Computed values

With GGA-PBEsol, we obtain for ordered MnAl1.5Ga1.5 (C222) (remark: doubtful: two programs disagree under PBEsol) a ΔE_mix vs. I4/mmm MnAl3 and I4/mmm MnGa3 of -21.06 meV atom⁻¹, a VRH Poisson's ratio of 0.264 and a polycrystalline P-wave velocity of 5.799 km/s.